Simulation summary

According to r²SCAN, Au with Si in solid solution (750 K) has a ΔG_seg (bulk → GB) of -0.721 eV, a minimum segregation energy of -0.908 eV and a change in crystal volume due to one solute atom of 0.215 Å³. According to r²SCAN, Te in Al at 450 K has a ΔG_seg (bulk → GB) of -1.062 eV, a minimum segregation energy of -1.284 eV and a change in crystal volume due to one solute atom of 14.347 Å³.